Simulation summary

We ran PBEsol on Zr2Ir in #140 (applied [100]–[001] shear of +4.5%) and found that its lowest optical phonon frequency at Γ (imaginary shown as negative) is 74.26 1/cm.